{"formula": "trigonal InGaSb2", "sg": "P3m1, no. 156", "xc": "DFT-PBE", "K0 [GPa]": 39}